First-principles data

When Ca2SnO4 (calcium tin oxide) (Pccn, no. 56) is calculated with DFT-r2SCAN, the valence-band separation E_v1 − E_v2 is 0.00 eV.